Simulation summary

With LDA, we obtain for a sheet of S<sub>2</sub>Ta an average DOS within approximately ±0.2 eV of the Fermi level of 0.507 states/eV per atom.